Simulation summary

| Crystal | Space group | Case | Functional | Surface energy [J/m²] |
|---|---|---|---|---|
| Nb₄O₅ (001) surface | P4₂/nmc | 7.2 Å thick film | PET-OMat-S (machine-learned potential) | 1.66 |
| SrCaPdGa (010) surface | Amm2 | 10.9 Å thick film | DFT-PBEsol | 0.77 |
| Be4CdTe5 | I-4m2 | (100) surface, 8.1 Å film | DFT-r2SCAN | 0.36 |
| HfNb₂MoC₄ (010) surface | C2/m | 4.7 Å thick film | DFT-r2SCAN | 3.25 |